Computed values

low-density amorphous structure of InGaZnO4 at 5.53 grams per cubic centimetre, O atom (bonded to 2 In and 1 Ga; 3.09 Å from the defect) at an O vacancy (charge 0; the missing O was bonded to 1 In, 1 Ga and 2 Zn; nearest metals Ga at 1.6 Å, Zn at 1.8 Å, In at 2.2 Å, Zn at 2.6 Å and Ga at 3.5 Å) by LAK on r2SCAN geometries (remark: such values missed their lab check; a learned potential made the glass) → ¹⁷O quadrupole coupling constant (C_Q) 3.12 MHz